Simulation summary

At the DD-r²SCANH with spin-orbit coupling level, pyrochlore lutetium stannate shows a DD-r2SCANH minimum direct gap minus fundamental gap of 0.00 eV.
According to r²SCAN, the (1 1 0) surface plane of Ga3BAs4 in Pmn21 has a surface energy per unit area of 0.66 J/m^2.
According to r²SCAN+rVV10, LiAgIn2S4 in I-42m has a formation enthalpy of -0.84 eV atom⁻¹.
At the r²SCAN level, Ti7N8 in P-3m1 shows a magnetic moment per atom of 0.00 μB per atom.
According to r²SCAN+U, the (1-10) surface of Ca7Mn8Si17O48 in P1 has a surface energy per unit area of 0.88 J/m^2.
According to HSE, Na3BO4 in P21/c has a calculated E_g (direct) of 5.20 eV, a ρ_calc of 2.44 g/cm^3 and an E_hull (compound itself excluded from the hull) of 66 meV per atom.
At the r²SCAN+rVV10 level, TlInSb2 in I-42d shows a formation enthalpy of -0.03 eV atom⁻¹.
According to r²SCAN, BaZn3Al2 in Pnma has a formation enthalpy of -0.25 eV atom⁻¹.
At the HSE level, IrTaF9 in P-1 shows a calculated bandgap of 1.86 eV.
According to r²SCAN, erbium rhodium boride (ErRh4B4) in Ccce has a rigidity modulus of 91 GPa and a Young modulus of 243 GPa.
At the HSE level, Ag2HgTiO4 in P2/c shows a cell volume per atom of 14.8 Å³ per atom.
At the r²SCAN level, the (10-10) surface plane of Ti4WC4N in P63/mmc shows a surface energy per unit area of 2.83 J/m^2.
At the r²SCAN+rVV10 level, V_Sb^0 in SbSF in Pna21 (Sb-rich conditions) shows a defect formation energy of 2.83 eV.
According to G0W0 from r²SCAN (with r²SCAN's spin-orbit coupling added), ZrMo2O8 in C2 has a calculated minimum direct band gap (G0W0+SOC) of 4.19 eV and a calculated E_g,dir − E_g (G0W0+SOC) of 0.94 eV.
At the r²SCAN+rVV10 level, the (0 0 1) surface plane of Cs4Ca3I10 in I4/mmm shows an ionization potential (IP) of 5.86 eV.
According to r²SCAN, BaCaSn2 in P21/m has a rigidity modulus of 20 GPa and a Young modulus of 51 GPa.
According to r²SCAN, the (1 1 0) surface plane of GaSnTaO6 in P42nm has an ionization potential (IP) of 7.35 eV.
At the the study of adsorption in HSE06 (starting from r²SCAN's structures) level, the (101) surface of AgMnVO4 in Pnma (slab: large) shows an energy of adsorption of CO from the Heyd–Scuseria–Ernzerhof (HSE06) functional of -0.65 eV.
At the r²SCAN level, Ba5Ta8Te9 in Cmmm shows a ρ_calc of 7.92 g/cm^3, an E_hull (compound itself excluded from the hull) of 41 meV per atom, an energy of cohesion of 5.36 eV atom⁻¹ and a DOS at the Fermi level of 0.41 per eV per atom.
According to rev-vdW-DF2, Ta2CTe2 in P-3c1 has an interlayer sliding barrier of 0.13 meV/Å² and a sliding barrier ΔE_slide (larger value if there are two inequivalent gaps) of 0.13 meV/Å².
At the r²SCAN level, Cu2MgAl3PS5 in P-4m2 shows a formation enthalpy of -1.04 eV atom⁻¹.
At the r²SCAN level, the (10-11) surface plane of Li13InNb14O28 in P-3 (remark: perhaps lowered by a distortion) shows a surface energy per unit area of 1.52 J/m^2.
At the r²SCAN level, the (1 1 1) surface plane of Hf2ZrTa2FeOs6Ir3Al5 in P1 (nonmagnetic calculation) (remark: may be polar) shows a surface energy per unit area of 3.08 J/m^2.
At the r²SCAN level, the (0 0 1) surface plane of BaRhPdGe2 in F222 (slab: large) shows a ΔE_H* (r2SCAN) of 0.09 eV, a r2SCAN E_ad(CO) of -0.80 eV and a difference in adsorption energy (H minus CO) at the r2SCAN level of 0.88 eV.